Simulation summary

* SiC (P63mc), interstitial C at the threading edge (a-type) dislocation, 4H polytype, Burgers vector 1/3⟨11-20⟩, line along [0001], glide plane (1-100), lowest core structure found, one defect per 10.1 Å of line: HSE06 on r2SCAN geometries (remark: the same calculation in r2SCAN missed its lab check in Si; may not be converged with the cell's size; a better reconstructed core would probably bind less; may include the metastable core's own relaxation) defect–dislocation interaction energy at defect charge q = 0, with attraction counted as positive 8.64 eV, defect–dislocation interaction energy at defect charge q = +1, with attraction counted as positive 8.24 eV
* hexagonal AlN (P63mc, #186), Mg interstitial at the c-screw threading dislocation, [0001] Burgers vector, [0001] line, energetically preferred core among those found, defect–defect distance along the line 10.0 Å: HSE06 on r2SCAN geometries (remark: the same calculation in r2SCAN missed its lab check in Si; the core shifts or is rebuilt, so it depends on the defects' spacing) binding energy to the dislocation (positive = attractive) for a mid-gap Fermi level, charge state 0 at the core and +2 in the bulk 5.85 eV, defect–dislocation interaction energy at defect charge q = +2, with attraction counted as positive 4.30 eV, defect–dislocation interaction energy at defect charge q = 0, with attraction counted as positive 9.60 eV, defect–dislocation interaction energy at defect charge q = -1, with attraction counted as positive 11.35 eV
* cubic InP (F-43m, #216), Si on P's site at the In core of the perfect 60° dislocation, Burgers vector 1/2⟨110⟩, line along ⟨110⟩, glide plane (111), core structure: glide set, with a 5/7 ring and a single period, one defect per 16.7 Å of line: r2SCAN meta-GGA (remark: this method missed its lab check in Si; includes the potential of a charged line, which depends on the cell) binding energy to the dislocation (positive = attractive) at a Fermi level 0.22 eV above the VBM 0.70 eV, binding energy to the dislocation (positive = attractive) at a Fermi level 0.89 eV above the VBM 0.70 eV
* cubic Si (Fd-3m, #227), Hf_i at the interstitial-type Frank partial, Burgers vector 1/3⟨111⟩, line along ⟨110⟩, fault plane (111), core structure: 5/7 ring, with every atom fourfold, one defect per 15.4 Å of line: r2SCAN meta-GGA (remark: this method missed its lab check) binding energy to the dislocation (positive = attractive) at a Fermi level 0.16 eV above the VBM 1.62 eV, binding energy to the dislocation (positive = attractive) at a Fermi level 0.42 eV above the VBM 1.84 eV
* hexagonal ZnO (P63mc, #186), Na interstitial at the c-screw threading dislocation, [0001] Burgers vector, [0001] line, energetically preferred core among those found, defect–defect distance along the line 10.4 Å: r2SCAN meta-GGA (remark: this method missed its lab check in Si; the core shifts or is rebuilt, so it depends on the defects' spacing) defect–dislocation interaction energy at defect charge q = +1, with attraction counted as positive 2.01 eV
* cubic GaAs (F-43m, #216), substitutional Bi on the As site at the Ga core of the vacancy Frank partial, Burgers vector b = 1/3⟨111⟩, dislocation line ∥ ⟨110⟩, stacking fault plane (111), most stable core found, defect spacing along the line 16.0 Å: r2SCAN meta-GGA (remark: this method missed its lab check in Si) defect–dislocation interaction energy at defect charge q = 0, with attraction counted as positive 0.74 eV
* cubic Nb (Im-3m, #229), substitutional Co on the Nb site at the 1/2⟨111⟩ edge dislocation, Burgers vector b = 1/2⟨111⟩, ξ = ⟨112⟩, glide on (110), linear defect density of 1 per 8.0 Å: RPBE on PBEsol geometries (remark: the same calculation in r2SCAN missed its lab check in other metals) defect–dislocation interaction energy, with attraction counted as positive 0.65 eV
* cubic W (Im-3m, #229), Pd substituting for W at a ⟨100⟩ edge dislocation, dislocation with b = ⟨100⟩ lying along ⟨011⟩ in the (011) slip plane, defect–image distance 8.9 Å along the line: r2SCAN on PBEsol geometries (remark: this method missed its lab check) defect–dislocation interaction energy, with attraction counted as positive 1.78 eV
* cubic C (Fd-3m, #227), nitrogen interstitial at the Lomer edge dislocation, Burgers vector 1/2⟨110⟩, line along ⟨110⟩, glide plane (001), core structure: 5/7 ring, one defect per 10.1 Å of line: r2SCAN meta-GGA (remark: this method missed its lab check in Si; the crystal between the cell's cores is strongly sheared) binding energy to the dislocation (positive = attractive) at a Fermi level 0.05 eV above the VBM 6.63 eV, binding energy to the dislocation (positive = attractive) at a Fermi level 3.5 eV above the VBM 8.65 eV
* GaP (F-43m), interstitial Li at the Ga core of the 30° Shockley partial, Burgers vector 1/6⟨112⟩, line along ⟨110⟩, glide plane (111), core structure: glide set, with its core atoms paired along the line, one defect per 15.4 Å of line: r2SCAN meta-GGA (remark: this method missed its lab check in Si; includes the potential of a charged line, which depends on the cell) binding energy to the dislocation (positive = attractive) at a Fermi level 0.42 eV above the VBM 0.78 eV, binding energy to the dislocation (positive = attractive) at a Fermi level 1.47 eV above the VBM 0.78 eV
* Ge (Fd-3m), Bi on Ge's site at the perfect screw dislocation, Burgers vector 1/2⟨110⟩, line along ⟨110⟩, core structure: glide set, reconstructed with a double period, one defect per 16.1 Å of line: HSE06 on r2SCAN geometries (remark: the same calculation in r2SCAN missed its lab check in Si; the clean core has a lower form, which was corrected for; an electronic state is unsure) binding energy to the dislocation (positive = attractive) at a Fermi level 0.17 eV above the VBM 0.35 eV, binding energy to the dislocation (positive = attractive) at a Fermi level 0.42 eV above the VBM 0.41 eV
* cubic BAs (F-43m, #216), Li_i at the As-terminated core of the 30° Shockley partial, Burgers vector 1/6⟨112⟩, line along ⟨110⟩, glide plane (111), core structure: glide set, with its core atoms paired along the line, one defect per 13.5 Å of line: HSE06 on r2SCAN geometries (remark: the same calculation in r2SCAN missed its lab check in Si; the core shifts or is rebuilt, so it depends on the defects' spacing; includes the potential of a charged line, which depends on the cell) binding energy to the dislocation (positive = attractive) at a Fermi level 0.12 eV above the VBM 0.15 eV, binding energy to the dislocation (positive = attractive) at a Fermi level 1.16 eV above the VBM 1.41 eV
* GaN (P63mc), Ca on Ga's site at the threading mixed (a+c) dislocation, Burgers vector 1/3⟨11-23⟩, line along [0001], glide plane (1-100), lowest core structure found, one defect per 10.4 Å of line: r2SCAN meta-GGA (remark: this method missed its lab check in Si; may not be converged with the cell's size) defect–dislocation interaction energy at defect charge q = -1, with attraction counted as positive 2.50 eV, defect–dislocation interaction energy at defect charge q = +1, with attraction counted as positive 3.73 eV, defect–dislocation interaction energy at defect charge q = 0, with attraction counted as positive 3.27 eV